Simulation summary

crystal & system & functional & remark & ¹⁷O quadrupolar coupling constant C_Q [MHz] \\
\hline
a-InGaZnO$_{4}$ (cooling rate 3 K/ps) & O atom (bonded to 1 In and 2 Ga; 2.59 Å from the defect) at interstitial H (charge +1; as a hydroxyl; nearest metals Zn at 2.3 Å, Ga at 2.4 Å, In at 2.5 Å, In at 2.8 Å and Zn at 3.0 Å) & HSE06 on r2SCAN geometries & such values missed their lab check; a learned potential made the glass; includes a lasting rearrangement of the glass & 5.97 \\